## Ta₂FeSi₂ (P4/mbm, no. 127), 2 GPa
r2SCAN results
volume: 14.0 Å³/atom

## Na₃Ba₃As₂Bi (P6̄2m, no. 189), 3 GPa
vdW-DF3-opt2 results
hole mass (harmonic mean over directions): 0.249 m_e